- Sr₃ZnAl₃Ge₂ in P6̄2m: r2SCAN Zn quadrupolar coupling magnitude 0.596 MHz, Zn NQR frequency ν_NQR (highest line) 0.179 MHz, principal component of the electric field gradient at the aluminum site -0.57 ×10²¹ V/m², ηQ(Al) 0.73, Al quadrupolar coupling magnitude 2.02 MHz, Al NQR frequency ν_NQR (highest line) 0.558 MHz
- Ca₄Au₅Ge₃ in Cm: r2SCAN mean net atomic charge of Ca from Bader analysis 1.43 e, mean net atomic charge of Au from Bader analysis -0.96 e, mean net atomic charge of Ge from Bader analysis -0.31 e
- TiGaGe in Cmcm: r2SCAN orbital-resolved DOS at EF for Ti 3d (eV⁻¹ per Ti atom) 1.09, orbital-resolved DOS at EF for Ga 4s (eV⁻¹ per Ga atom) 0.026, orbital-resolved DOS at EF for Ga 4p (eV⁻¹ per Ga atom) 0.25, orbital-resolved DOS at EF for Ge 4s (eV⁻¹ per Ge atom) 0.030, orbital-resolved DOS at EF for Ge 4p (eV⁻¹ per Ge atom) 0.074
- Y₂VRu₅Si₂ in P4/mbm: r2SCAN Ru–Si nearest-neighbor distance 2.39 Å, V–Ru nearest-neighbor distance 2.65 Å, Y–Si nearest-neighbor distance 2.80 Å
- Hf₂FeRh in P4/mmm: r2SCAN intraband plasma frequency 4.54 eV, √⟨v_F²⟩ 4.92 ×10⁵ m/s, product of electrical resistivity ρ and carrier mean free path λ 12.4 ×10⁻¹⁶ Ω m², minimum plasma energy ħω_p 4.18 eV, largest principal plasma frequency 5.18 eV, figure of merit ρλ along the optimal transport axis 9.69 ×10⁻¹⁶ Ω m²
- Ca₃In₄Ge₂ in P6̄2m: r2SCAN In 5s electron count per atom (filled states) 1.2, mean energy of the filled indium 5s states measured from the Fermi level -5.88 eV, In 5p electron count per atom (filled states) 2.3, mean energy of the filled indium 5p states measured from the Fermi level -3.39 eV, Ge 4s electron count per atom (filled states) 1.5, mean energy of the filled germanium 4s states measured from the Fermi level -8.52 eV
- InAsO4 in I41/a: r2SCAN 11 component of the elastic stiffness tensor in Voigt notation 314 GPa, 12 component of the elastic stiffness tensor in Voigt notation 150 GPa, 13 component of the elastic stiffness tensor in Voigt notation 115 GPa, 33 component of the elastic stiffness tensor in Voigt notation 169 GPa, 44 component of the elastic stiffness tensor in Voigt notation 42.7 GPa, 66 component of the elastic stiffness tensor in Voigt notation 79.1 GPa
- Pd₂PtSn₂ in Cmc2₁: r2SCAN orbital-resolved DOS at EF for Pd 4d (eV⁻¹ per Pd atom) 0.21, orbital-resolved DOS at EF for Pt 5d (eV⁻¹ per Pt atom) 0.27, orbital-resolved DOS at EF for Sn 5s (eV⁻¹ per Sn atom) 0.082, orbital-resolved DOS at EF for Sn 5p (eV⁻¹ per Sn atom) 0.35